Calculated properties

At the DFT-r2SCAN level, LaRhS3 (101) (No. 62) (top layer S, then La, from the bulk band edges) shows an electron affinity χ of 4.47 eV.
At the DFT-HSE06 level, the (10-1) surface of Ca2MnWO6 (P21/c) (ending in O over O, O and Ca, from the bulk band edges) shows an electron affinity χ of 3.03 eV.
According to DFT-HSE06, the (101) surface of Ba2Cu2CoO2S2 (I4/mmm) (ending in half a plane of Ba over Cu, from the bulk band edges) has an electron affinity χ of 1.73 eV.
At the r2SCAN+rVV10 level, the (10-1) surface of BiIn3S6 (P21/m) (ending in S over In and S, from the bulk band edges) shows an electron affinity χ of 4.30 eV.
At the r2SCAN+U level, SrMoSiO5 (11-1) (No. 15) (top layer Sr, then O, from the bulk band edges) shows an electron affinity χ of 2.71 eV.
At the DFT-r2SCAN level, Ag2CuP4O12 (001) (No. 15) (top layer Ag (out of AgPO2), then O, O, P, O, PO2 (out of AgPO2), CuO2 and AgPO2, from the bulk band edges) shows an electron affinity χ of 4.80 eV.
At the DFT-r2SCAN level, TlBaVO4 (101) (No. 62) (top layer 2 O, then Tl, from the bulk band edges) shows an electron affinity χ of 2.21 eV.
At the DFT-HSE06 level, Ni3Sn(PO4)4 (001) (No. 6) (top layer O, then P, O, 2 O, Ni, Ni, 2 O, O, P, O, O, P, O, 2 O and Sn, from the bulk band edges) (remark: The electron affinity lies outside the usual range, so it may be wrong) shows an electron affinity χ of 7.63 eV.
According to DFT-HSE06, Ba3Ga2ZrO8 (11-22) (No. 164) (top layer Ga, then BaO, from the bulk band edges) has an electron affinity χ of 0.05 eV.
According to DFT-HSE06, the (110) surface of Ag2SnTe2Se (Cmc21) (ending in SnTeSe over Ag, from the bulk band edges) has an electron affinity χ of 4.93 eV.
According to r2SCAN+U, MgZnCoF6 (10-12) (No. 163) (top layer 2 F, then 2 F and ZnCo, from the bulk band edges) has an electron affinity χ of 3.67 eV.
At the DFT-HSE06 level, Ba3AgUS6 (01-12) (No. 167) (top layer a half-occupied layer of BaAg, then S, from the bulk band edges) shows an electron affinity χ of 1.84 eV.
According to DFT-r2SCAN, the (010) surface of MgSiP2 (magnesium silicon diphosphide) (No. 33) (top layer P, then MgSi, from the bulk band edges) has an electron affinity χ of 3.55 eV.
According to DFT-HSE06, Sr2ZnBiP (001) (No. 11) (top layer Sr, then Bi, from the bulk band edges) has an electron affinity χ of 1.56 eV.
At the r2SCAN+rVV10 level, C26H36Cd2N2S6 (010) (No. 2) (top layer 2 H, then H, from the bulk band edges) shows an electron affinity χ of 1.46 eV.
According to DFT-HSE06, CaSi2B2O8 (001) (No. 2) (top layer O, then 2 O, from the bulk band edges) has an electron affinity χ of 1.01 eV.